According to DFT-r2SCAN, Cr3 Si1 V1 (R3m) (temperature: 300) has a four-phonon (4ph) share of scattering among the phonons responsible for heat transport at 300 K from the Peierls–Boltzmann equation in r2SCAN of 5.0 % and a thermal-conductivity-weighted median phonon mean free path at 300 K from r2SCAN BTE calculations of 73.5 nm.
At the DFT-r2SCAN level, O1 V1 (P63/mmc) (temperature: 300, grain: 2) shows a four-phonon (4ph) share of scattering among the phonons responsible for heat transport at 300 K from the Peierls–Boltzmann equation in r2SCAN of 3.7 % and a thermal-conductivity-weighted median phonon mean free path at 300 K from r2SCAN BTE calculations of 115.0 nm.